Si-I, substitutional Au neighboring substitutional Te (AuSi–TeSi), charge 0, spin 1/2, about Cs symmetry, nucleus: Si with 3 Si at 2.32 to 2.36 Å and 1 Au at 2.37 Å, 2.37 Å from the atom with the most spin, mean of 2 alike | r2SCAN on HSE06 geometries | local spin population from Voronoi analysis 0.180 electrons
HfZrO₄ in Pc, No. 7, Pt atom occupying a Hf lattice site (PtHf), polar orthorhombic phase, Hf and Zr in alternate (001) planes, charge -3, spin 1/2, about C1 symmetry, nucleus: Zr with 7 O at 2.07 to 2.32 Å, 3.9 Å from the atom with the most spin | r2SCAN on HSE06 geometries (remark: this charge is never the stable one) | local spin population from Voronoi analysis 0.010 electrons
4H-SiC in P63mc, Re on Si's site, 4H polytype, charge +2, spin 1/2, on the quasi-cubic site of Si, about C1 symmetry, nucleus: Si with 4 C at 1.86 to 1.92 Å, 3.11 Å from the atom with the most spin, mean of 3 alike | PBEsol on HSE06 geometries | local spin population from Voronoi analysis 0.025 electrons
monoclinic HfO₂ in P2₁/c, No. 14, vanadium atom occupying a Hf lattice site, charge -1, spin 1, about C1 symmetry, nucleus: V with 7 O at 2.02 to 2.30 Å, part of the defect and with the most spin | DFT-HSE06 | local spin population from Voronoi analysis 1.893 electrons | atomic s spin population ρ_s (PAW sphere) 0.010 electrons | site-projected net spin of p character (PAW sphere) 0.014 electrons | d-projected spin magnetization within the atom's PAW sphere 1.838 electrons
monoclinic ZrO2 in P21/c, Ta on Zr's site next to interstitial H, charge +1, spin 1/2, about C1 symmetry, nucleus: Zr with 7 O at 2.05 to 2.25 Å, 3.4 Å from the atom with the most spin | DFT-HSE06 (remark: this charge is never the stable one) | local spin population from Voronoi analysis 0.015 electrons | atomic s spin population ρ_s (PAW sphere) 0.003 electrons | d-projected spin magnetization within the atom's PAW sphere 0.011 electrons
wurtzite GaN, Fe atom occupying a Ga lattice site neighboring a Sc atom occupying a Ga lattice site (FeGa–ScGa), charge 0, spin 5/2, about C1 symmetry, nucleus: Sc with 4 N at 2.05 to 2.07 Å, part of the defect, 3.21 Å from the atom with the most spin | r2SCAN on HSE06 geometries | local spin population from Voronoi analysis 0.028 electrons
cubic GaAs, B atom occupying a Ga lattice site neighboring Ga on the As site (BGa–GaAs), charge +1, spin 1/2, about Cs symmetry, nucleus: Ga with 1 B at 2.09 Å and 2 Ga at 2.57 Å, part of the defect and with the most spin | DFT-HSE06 (remark: probably depends on the cell's size) | local spin population from Voronoi analysis 0.232 electrons | atomic s spin population ρ_s (PAW sphere) -0.001 electrons | site-projected net spin of p character (PAW sphere) 0.186 electrons | d-projected spin magnetization within the atom's PAW sphere 0.012 electrons
ZrSiO4 in I41/amd, F on O's site next to interstitial H, charge +1, spin 1/2, about C1 symmetry, nucleus: Zr with 7 O at 2.12 to 2.49 Å and 1 F at 2.35 Å, with the most spin | DD-PBE0 on HSE06 geometries (remark: this charge is never the stable one) | local spin population from Voronoi analysis 0.731 electrons
zinc-blende SiGe, Fe atom occupying a Si lattice site (FeSi), an ordered alloy, charge -1, spin 5/2, about Td symmetry, nucleus: Si with 4 Ge at 2.39 to 2.40 Å, 3.93 Å from the atom with the most spin, mean of 12 alike | DD-PBE0 on HSE06 geometries (remark: the ground state is unsure) | local spin population from Voronoi analysis 0.033 electrons